DFT results

Task: estimate the ωB97X-D3(BJ) result for gaseous Ni(C2Me2)(CO)2 (name: (2-butyne)dicarbonylnickel).
Answer: shortest Ni–C bond length (central atom to ligand) 1.797 Å, maximum Ni–C distance (central atom to ligand) 1.928 Å, angle between two Ni–C bonds 113 °, smallest C-Ni-C2Me2 angle 123 degrees and largest C-Ni-C2Me2 angle 124 degrees